DFT results

| Compound | Case | Theory | Remark | Total reaction energy per atom removed [eV] |
|---|---|---|---|---|
| fluorinated monoclinic ZrO2(-111), with 18.0 F per nm² | reaction Zr* + 4 F* + iPrOH(g) → Zr vacancy + ZrF3(OiPr)(g) + HF(g) at a top Zr atom (originally bonded to 6 F; already out on the surface, 6.4 Å from its lattice site), in a rebuilt form of the surface, 1.33 nm² cell | HSE06-D3(BJ)//r2SCAN+rVV10 | r2SCAN+rVV10 missed its lab check on which materials etch; the surface has many rebuilt forms, and lower ones may exist; the surface is metastable, as it has a lower form | 2.74 |